{"formula": "KNaMnO2", "sg": "Cccm", "xc": "r²SCAN", "largest atom-resolved magnetic moment [μ_B]": 3.77, "magnetization [T]": 0.00, "energy of the lowest non-ferromagnetic order relative to the ferromagnetic state [meV per magnetic atom]": -197}
{"formula": "cubic CCo₈Fe₁₄Y₇", "sg": "Fm3̄m", "xc": "r²SCAN", "largest atom-resolved magnetic moment [μ_B]": 2.95, "magnetization [T]": 1.22, "unsigned degree of spin polarisation at EF [%]": 54, "energy of the lowest non-ferromagnetic order relative to the ferromagnetic state [meV per magnetic atom]": 192}
{"formula": "LiAg2F4", "sg": "I-4", "xc": "HSE06", "largest atom-resolved magnetic moment [μ_B]": 0.57, "magnetization [T]": 0.00}
{"formula": "NbV3O6", "sg": "R32", "xc": "r2SCAN+U", "remark": "the magnetic order is undecided", "largest atom-resolved magnetic moment [μ_B]": 2.02, "magnetization [T]": 0.00, "energy of the lowest non-ferromagnetic order relative to the ferromagnetic state [meV per magnetic atom]": -73}
{"formula": "Mn5O8(OH)2", "sg": "Cm", "xc": "r2SCAN+U", "largest atom-resolved magnetic moment [μ_B]": 3.33, "magnetization [T]": 0.23, "energy of the lowest non-ferromagnetic order relative to the ferromagnetic state [meV per magnetic atom]": -18}
{"formula": "KVCl3", "sg": "Pnma", "xc": "r2SCAN+U+rVV10", "largest atom-resolved magnetic moment [μ_B]": 2.50, "magnetization [T]": 0.00, "energy of the lowest non-ferromagnetic order relative to the ferromagnetic state [meV per magnetic atom]": -18}
{"formula": "ScCrHfO5", "sg": "Cc", "xc": "PBE", "largest atom-resolved magnetic moment [μ_B]": 2.25, "magnetization [T]": 0.00, "energy of the lowest non-ferromagnetic order relative to the ferromagnetic state [meV per magnetic atom]": -8.8}
{"formula": "tetragonal FeMoO₄", "sg": "I4̄m2", "xc": "r2SCAN+U", "largest atom-resolved magnetic moment [μ_B]": 3.33, "magnetization [T]": 0.00, "energy of the lowest non-ferromagnetic order relative to the ferromagnetic state [meV per magnetic atom]": -5}